First-principles data

reactant complex of the gas-phase ligand exchange B(CH3)3 + SiH3N(CH3)2 → B(CH3)2(N(CH3)2) + SiH3CH3, singlet state by ωB97X-D3(BJ) -> molar entropy at 298 K and 1 bar referenced to the isolated reactants -217.5 J/(mol K), sum of Hirshfeld atomic charges Σq over the fragment from reactant 1 -0.35 e
monoclinic hafnium dioxide [#14], Sn atom occupying a Hf lattice site neighboring an Al atom occupying a Hf lattice site, lowest formation energy configuration for each q by r2SCAN (remark: not checked against measurements) -> lowest principal value of the elastic dipole tensor for q = -3, E_F = E_VBM (positive = expansive) 1.8 eV, elastic dipole P_mid (intermediate eigenvalue, positive for outward expansion of the crystal), charge -3, E_F = VBM 12.8 eV, maximum eigenvalue of the elastic dipole tensor P_ij for q = -3 and E_F = E_VBM (positive = expansive) 28.6 eV
rhombohedral lanthanum aluminum oxide, Zr atom occupying a La lattice site by DD-RSH-CAM (remark: this method missed its lab check) -> most positive thermodynamically stable charge state 1 e, lowest stable charge state q -1 e
aqueous conversion of [Bi(H3SiO4)2(H2O)3]⁺ (roughly square pyramidal, singlet, ligand bound by 2 O, protonated at O ×6) to [Bi(H3SiO4)2(H2O)4]⁺ (octahedral, singlet, ligand bound by 2 O, protonated at O ×6), balanced by liquid water; ligand, in any protonation state: silicate by ωB97M-V/SMD//B3LYP-D4 with no outer waters (remark: not checked against measurements) -> standard Gibbs free energy change at 25 °C 14.7 kJ/mol
Mn at the Ir(111)/TiN(111) coincidence interface with N-terminated TiN, most stable interstitial configuration, interfacial area of 1.02 nm² per solute, 16:13 surface-cell matching, rotated 13.9°, strains of 0.8% and 0.8% applied to TiN by r2SCAN (remark: not checked against measurements; an idealized interface, with no sites tried inside the TiN) -> E_seg vs. substitutional solute in bulk Ir (E_seg < 0: segregation favored) -0.90 eV
freestanding (001)-oriented monoclinic ZrO2 (P21/c) thin film with a thickness of 6 cation layers, 2×1 in-plane supercell, bare slab, 1 Mg replacing Zr plus 1 O vacancy in a 54 Å² cell, dopants in the topmost cation layer by r2SCAN on r2SCAN+rVV10 geometries (remark: not checked against measurements) -> E_sol, Mg from rock-salt MgO, monoclinic ZrO2 given off 0.093 eV per Mg, change in vacuum-level offset upon doping (face nearer the dopants minus far face) -0.57 eV
SiO2 layer on Si0.75Ge0.25(001) strained to match silicon in-plane, Si dangling bond (backed by two Si and one Ge, a centre of the Pb family) with added S near the interface, 0.9 Å deep in Si0.75Ge0.25, measured from interface 1 by HSE06 (remark: one site in one model; the site was built around H, so may be tight; a lower structure may be missing; not checked against measurements) -> passivation reaction energy (negative if exothermic) exchanging atoms with orthorhombic S8 (Fermi level at mid-gap of Si0.75Ge0.25) -0.71 eV, passivation reaction energy (negative if exothermic) from H2S, releasing H2 (Fermi level at mid-gap of Si0.75Ge0.25) -0.29 eV
boron phosphide [#216], Sc_B at the (111) CTB, rotation-type twin, total supercell charge 0 by PBEsol on rescaled r2SCAN geometries (VASP) (remark: not checked against measurements; a lower structure may be missing) -> segregation energy at the site closest to the fault plane (negative = bound) 0.108 eV, segregation energy at the lowest-energy site near the fault (negative = bound) -0.109 eV
clean iridium (111) surface, ordered monolayer of the carboxylic acid C13H23F3O2 (R-COOH → RCOO* + ½ H2, R = 12,12,12-trifluorododecyl), packing density 3.93 molecules/nm², 1 per supercell by rev-vdW-DF2 (remark: this kind of calculation missed its lab check; such changes were mostly too negative) -> work function shift relative to the uncoated surface -0.81 eV
palladium silicide [#189], Au dissolved, chemical potentials bounded by the elemental phases or spontaneous vacancy formation, competing compounds not considered by r2SCAN (remark: this method missed its lab check) -> Q (V_Pd mechanism, equilibrium, Pd-rich, from the most stable site) 3.80 eV, equilibrium activation energy for diffusion by the Pd vacancy mechanism, relative to its most stable site (Si-rich limit) 1.53 eV
Br-doped In2O3 (Ia-3, 4.17% of O sites substituted, 1.9×10²¹ cm⁻³), periodic charge-neutral doping, pristine r2SCAN lattice constants, SOC not included by TASK on r2SCAN geometries (remark: the same calculation in HSE06 missed its lab check) -> theoretical change in the gap between the host-like VBM and CBM on doping -0.057 eV
β-ZrF4(-111) slab, ligand transfer F* + Zn(C2H5)2 → C2H5* + ZnF(C2H5), which hands C2H5 to a top Zr atom (originally bonded to 6 F), in-plane supercell area: 1.80 nm2 by RPBE//r2SCAN+rVV10 (remark: not checked against measurements) -> initial-state adsorption energy E_ads (negative values indicate binding) 0.42 eV, reaction energy before product desorption, relative to the separated reactants 1.15 eV, reaction energy from the separated reactants to the separated products, in the surface's lowest form found 1.35 eV
Ag(100) + 3.0 F/nm² (adsorbed on the bare surface), reaction 1/2 F2(g) → F(surface), in-plane supercell area: 1.33 nm2 by r2SCAN+rVV10 (remark: this method missed its lab check) -> mean differential reaction energy over the range from zero to this coverage -3.04 eV, mean reaction energy between 0.8 nm⁻² and this coverage -3.04 eV
CO dissociation (CO* → C* + O*) on Mo(110) with atomic fluorine preadsorbed at 10.7 nm⁻², periodic surface cell of 1.12 square nanometres by RPBE//rev-vdW-DF2 (remark: not checked against measurements; the layer rearranges into a higher form than its reference, and a lower one may exist; the layer has a lower arrangement that the search missed) -> reaction energy for separately adsorbed reactants and products -1.28 eV
polar orthorhombic (Pca21) ZrO2 with Y on 6.25% of the cation sites and H on 3.12% of the anion sites, cell and ions relaxed to zero stress, single Zr30Y2O62H2 SQS cell, single-domain state, 1 along the long axis, 3 along P measured from the fluorite phase by HSE06 (remark: not checked against measurements) -> elastic constant C11 339 GPa, elastic constant C22 391 GPa, elastic constant C33 386 GPa, elastic constant C23 129 GPa, elastic constant C13 99 GPa, elastic constant C12 131 GPa
Al substituting for W at the coincidence interface of tetragonal WSi2(110) with N-terminated TiN(111), one solute atom per 0.71 nm², matched at 4:9 surface cells, rotated by 0.2°, TiN strained by 1.2% and 0.4% by PBEsol (remark: the same calculation in r2SCAN missed its lab check; an idealized interface, with no sites tried inside the TiN; the fracture surfaces are metastable) -> Rice-Wang embrittlement energy per solute atom, signed negative for embrittlers and positive for cohesion enhancers, solute ending up on the TiN fracture surface -2.14 eV